Computed values

When tricarbonyl(trimethylenemethane)ruthenium adsorbed on a full inhibitor layer of butyltrihydroxysilane (bound by Si(nBu)(OH)3 + H* → SiC4H11O2* + H2O; 2.8 per nm²) on amorphous SiO2 surface bearing 4.1 OH groups per nm² (slab cell with a surface area of 1.45 nm²) is calculated with ωB97M-V//r²SCAN+rVV10 (remark: not checked against measurements; one patch of a glass that a learned potential made; the slab has a lower form), the molecular E_ads, negative for exothermic adsorption is -0.76 eV.
When HfCl4 adsorbed on a full inhibitor layer of acetylacetone (enol) (bound by Hacac → C5H7O2* + ½ H2; 2.5 per nm²) on clean Ru(0001) (slab cell with a surface area of 1.57 nm²) is calculated with r²SCAN+rVV10 (remark: not checked against measurements), the molecular E_ads, negative for exothermic adsorption is -1.33 eV.
When (ethylcyclopentadienyl)(pyrrolyl)ruthenium adsorbed on a-Si3N4 with an areal density of 4.3 per nm² for NH2 and 4.3 per nm² for NH (slab cell with a surface area of 1.16 nm²) is calculated with optB88-vdW//r²SCAN+rVV10 (remark: not checked against measurements; one patch of a glass that a learned potential made; the slab has a lower form), the molecular E_ads, negative for exothermic adsorption is -1.13 eV.
When MoO2Cl2 adsorbed on a full inhibitor layer of hexafluoroacetylacetone (enol) (bound by Hhfac → C5HO2F6* + ½ H2; 2.8 per nm²) on pristine TiN(100) (slab cell with a surface area of 1.78 nm²) is calculated with optB88-vdW//r²SCAN+rVV10 (remark: not checked against measurements; its electronic state is in doubt), the molecular E_ads, negative for exothermic adsorption is -0.45 eV.